Compound & Space group & Case & Theory & Volume [Å³/atom] \\
\hline
As3 In5 S3 & Pmm2 & +2.4% biaxial strain parallel to (010) & DFT (r2SCAN) & 29.7 \\
Al-Rh-Pt compound Al$_5$RhPt$_2$ & P3m1 & - & MACE-MPA-0 (machine-learned potential) & 15.3 \\